Formula  Case  Functional  Remark  Result
substrate-free HfO2 film 6 cation layers thick, cut parallel to the (101) plane of the tetragonal P42/nmc crystal  indexed on a 3.6 × 3.6 × 5.2 Å cell, with 2 H2O taken up on each face, doped with 1 Al for Hf and 1 interstitial H per 45 Å² cell, dopants in the middle layers  r²SCAN on r²SCAN+rVV10 geometries  not checked against measurements; the doped film is only metastable  solution energy (taking up corundum and H2O and giving off monoclinic HfO2) 0.783 eV per Al
substrate-free ZrO2 film 6 cation layers thick, cut parallel to the (101) plane of the tetragonal P42/nmc crystal  indexed on a 3.6 × 3.6 × 5.2 Å cell, bare, doped with 1 Al for Zr and 1 F for O per 45 Å² cell, dopants in the middle layers  r²SCAN+rVV10  not checked against measurements  solution energy (taking up corundum and HF and giving off monoclinic ZrO2 and H2O) 0.210 eV per Al; magnitude of the change on doping in the vacuum-level step 0.04 eV